Simulation summary

formula  case  theory  remark  net s spin on the atom (in its PAW sphere) [electrons]  net p spin on the atom (in its PAW sphere) [electrons]
low-density amorphous InGaZnO4 (4.75 g/cm³)  O atom (neighbours Ga at 1.86 Å (which has 4 O), Zn at 1.91 Å (3 O), Ga at 2.05 Å (5 O); 2.7 Å from the defect) at interstitial H (charge 0; as H on metal; nearest metals Zn at 1.6 Å, Ga at 3.5 Å, Ga at 4.1 Å, Ga at 4.2 Å and In at 4.4 Å)  HSE06 on r²SCAN geometries  a learned potential made the glass; this form is never the stable one in HSE06  0.006  0.139